According to OFR2, Hf₄IrZn₃ (Pmmm, no. 47) (remark: doubtful: it includes the strain energy of another functional's geometry) has an E_f of -0.41 eV per atom. According to HSE06, ordered Zn₀.₅Cd₀.₅S₀.₇₅Se₀.₂₅ (Pmm2, no. 25) has an E_f of -0.82 eV per atom.